DFT results

## PdAu3Be4 [R3], pair: Au Pd
PET-MAD, in a cluster expansion on structures that the potential relaxed and DFT didn't results
remark: not scaled to DFT
antisite fraction at 1000 K (MLIP cluster expansion scaled to DFT): 74.9 %
energy of ordering from an MLFF-trained cluster expansion scaled to density functional theory: 2 meV/atom